| compound | space group | system | functional | remark | surface energy [J/m2] |
|---|---|---|---|---|---|
| Sr4O3F2 | C2/m | (010) surface, 3.6 Å film | r2SCAN | - | 0.86 |
| monoclinic TiAl₆ | C2/m | (100) slab, 14.2 Å slab | HSEsol | doubtful: it includes the strain energy of another functional's geometry | 1.03 |
| Sr3As2 | Immm | (010) surface, 6.0 Å film | PET-OMAD-S (machine-learned potential) | - | 0.36 |
| orthorhombic Cd₅S₃SeTe | Imm2 | (010) slab, 6.4 Å slab | LDA | doubtful: it includes the strain energy of another functional's geometry | 0.47 |
| Ti4Ru5Sn | P4/mmm | (101) surface, 9.0 Å film | PBEsol | - | 2.86 |
| TaIr5 | Cmmm | (010) surface, 5.8 Å film | WC | doubtful: it includes the strain energy of another functional's geometry | 2.92 |
| cubic FeRh₂In | Fm3̄m | (110) slab, 8.7 Å slab | HSE12s | doubtful: it includes the strain energy of another functional's geometry | 1.75 |
| tetragonal Ga₂GeTe | I4̄2d | (110) slab, 16.8 Å slab | vdW-DF2 | doubtful: it includes the strain energy of another functional's geometry | 0.43 |
| hexagonal TiVInC | P6₃mc | (112̄0) slab, 7.6 Å slab | r2SCAN | - | 2.25 |
| RhPt2Zn | I4/mmm | (100) surface, 5.8 Å film | r2SCAN | - | 2.02 |
| orthorhombic W₂B₃ | Imm2 | (100) slab, 6.1 Å slab | PET-OMAD-S (machine-learned potential) | - | 3.47 |
| CaNiGe | P4/nmm | (100) surface, 6.2 Å film | SCAN+rVV10 | doubtful: it includes the strain energy of another functional's geometry | 1.09 |
| orthorhombic CdHgSSe | Pmn2₁ | (100) slab, 6.3 Å slab | PBEsol | - | 0.27 |
| orthorhombic TiRh | Cmcm | (001) slab, 8.5 Å slab | PBEsol | - | 2.23 |
| tetragonal Cs₂AuBr₇ | I4/mmm | (100) slab, 11.9 Å slab | HSE06 | - | 0.06 |
| tetragonal CoPt₈ | I4/mmm | (110) slab, 17.5 Å slab | PBEsol | - | 2.16 |